Computed values

1. Rb3Cl2Br (space group P-6m2), +1.2% uniaxial strain along [0001]: MACE-MPA-0 (machine-learned potential) volume 39.0 Å³ per atom
2. calcite-type scandium borate (space group R-3c, #167), shear strain of +2.4% between the [0001] and [1-100] directions: DFT-PBEsol energy relative to the unstrained structure 1.393 meV atom⁻¹, tangential stress 1.845 GPa
3. WMoSe$_{4}$ (space group P-6m2, #187), biaxial ε$_{∥}$ = +2%, (0001) plane: DFT (LDA) harmonic average of the effective mass of holes over crystal directions 0.770 m_e, energy relative to the unstrained structure 10.73 meV atom⁻¹, mean in-plane stress (negative in compression) 4.442 GPa
4. CdSnSbBi (space group R3m, #160): DFT-PBE cell length a 4.759 Å, cell parameter along the c axis 22.92 Å, ρ$_{calc}$ 6.226 g/cc, mean distance to the closest neighbouring atom 2.857 Å